First-principles data

compound	system	functional	remark	highest zone-center phonon [cm-1]
tetragonal iron disilicide	+1.5% [100] uniaxial strain	PET-OMat-S (machine-learned potential)	without LO-TO splitting	528